* β-Si3N4 (No. 176), oxygen–aluminum defect pair (ON–AlSi), on N bonded to 3 Si at 1.73 Å on average, magnetization 1 μB per cell at charge -1 and 0 μB per cell at charge -2: HISS + one-dimensional multiphonon theory with HSE06 coupling (remark: one charge is never the lowest (negative U); the pair isn't bound at some charges; such values missed their lab check badly, and real capture can be far faster) direct multiphonon electron capture cross-section at room temperature, charge state -1 8.4e-19 cm²